DFT results

At the r2SCAN level, Cu4MoO5 (space group C2/m) shows a density of 5.46 g/cm³, an energy above competing phases of 37 meV/atom and a cohesive energy of 4.65 eV/atom.